Within HSE06, the point defect P_N in β-Si3N4 [P6_3/m] (6h site at (0.33, 0.3, 0.25)) is found to have a transition level above valence band (+1/0) of 0.85 eV, a transition level below conduction band (+1/0) of 4.92 eV, a transition level above valence band (0/-2) of 5.05 eV and a transition level below conduction band (0/-2) of 0.72 eV.
Within HSE06, the point defect V_C in CaC2O4 [Pmna] (4h site at (0, 0.43, 0.93)) is found to have a transition level above valence band (+2/+1) of 0.01 eV, a transition level below conduction band (+2/+1) of 4.92 eV, a transition level above valence band (+1/0) of 1.17 eV, a transition level below conduction band (+1/0) of 3.76 eV, a transition level above valence band (0/-1) of 4.11 eV and a transition level below conduction band (0/-1) of 0.82 eV.
The point defect Ni_V in BaV8O21 [P-1] (2i site at (0.46, 0.18, 0.08)) was studied in HSE06 (remark: further charges may be stable), where its transition level above valence band (-1/-2) equals 1.47 eV and its transition level below conduction band (-1/-2) equals 0.95 eV.
Within r²SCAN, a H_i-N_C pair in 4H-SiC is found to have a transition level above valence band (+2/0) of 0.76 eV.